First-principles data

Compound & System & Method & Remark & Result \\
\hline
amorphous SiO$_2$ with 1.4 free OH groups per square nanometre & ligand transfer O* + TiF4 → O-TiF3* + F*, which hands F to a top Si atom (originally bonded to 4 O), 1.45 nm² supercell & HSE06-D3(BJ)//r²SCAN+rVV10 & not checked against measurements; a higher saddle may lie on the way; one patch of a glass that a learned potential made; the barrier may be largely the molecule's release from another site; the site is in a strained three-membered ring; the surface is metastable, as it has a lower form & activation barrier relative to the adsorbed state 0.74 eV; energy of the transition state relative to the isolated reactants -0.21 eV; reverse activation barrier, E$_a$,rev 1.79 eV \\
H-covered Si$_{0.5}$Ge$_{0.5}$(001), 2×1 reconstructed & reaction H* + H* → H2(g) (recombinative desorption) at neighbouring atoms of two dimers in one row (Si-H and Si-H), 2.46 nm² supercell & r²SCAN+rVV10 & this method missed its lab check on barriers; one random arrangement of the alloy & forward activation energy 2.36 eV; reverse barrier from the adsorbed products 0.06 eV; effective energy barrier including the desorption step (largest climb from any state to any later state) 2.36 eV \\
Si(100)-2×1:H, with a single H on every dimer atom & reaction Si-H* + TiI4 → Si-I* + TiHI3, surface cell area 1.18 nm² & rev-vdW-DF2//r²SCAN+rVV10 & r2SCAN+rVV10 missed its lab check on barriers & activation energy from the adsorbed state 1.03 eV; apparent barrier (transition state vs. separated reactants) 0.57 eV \\
β-Si$_3$N$_4$ (0001) surface with NH$_2$ and NH densities of 6.0 and 6.0 nm⁻², respectively & reaction N-Hf(NEtMe)3* + NH3 + NH3 → N-Hf(NH2)(NEtMe)2* + HNEtMe + NH3 (co-reactant's ligand exchange; following N-H* + Hf(NEtMe)4 → N-Hf(NEtMe)3* + HNEtMe; the grafted Hf is bonded to one NH and one NH2 of the surface), 1.50 nm² supercell & ωB97M-V//r²SCAN+rVV10 & r2SCAN+rVV10 missed its lab check on barriers & activation barrier relative to the adsorbed state 1.14 eV; apparent activation energy (TS relative to the separated reactants) 0.31 eV; reverse barrier from the adsorbed products 0.73 eV; effective energy barrier including the desorption step (largest climb from any state to any later state) 1.24 eV \\
H-passivated Ge(111) & reaction GeH3(g) + H* → GeH4(g) (abstraction by a radical) at a surface Ge atom, 1.25 nm² supercell & RPBE//r²SCAN+rVV10 & r2SCAN+rVV10 missed its lab check on barriers & activation barrier relative to the adsorbed state 0.13 eV; apparent activation energy (TS relative to the separated reactants) 0.24 eV; reverse barrier from the adsorbed products 0.81 eV; effective energy barrier including the desorption step (largest climb from any state to any later state) 0.24 eV \\
bare W(110) & reaction Ru(chd)(CO)3 → Ru(chd)(CO)2* + CO* (Ru(chd)(CO)3 = tricarbonyl(1,3-cyclohexadiene)ruthenium), 1.13 nm² cell & optB88-vdW//r²SCAN+rVV10 & r2SCAN+rVV10 missed its lab check on barriers & activation energy from the adsorbed state 0.38 eV; apparent barrier (transition state vs. separated reactants) -4.32 eV \\